With r2SCAN+SOC, we obtain for rhombohedral Li2BaMg2Ge2 (R-3m, No. 166) (r2SCAN structure) (remark: its Fermi surface is small, so slight doping could change this greatly) a mean Fermi velocity of 2.78 ×10⁵ m/s.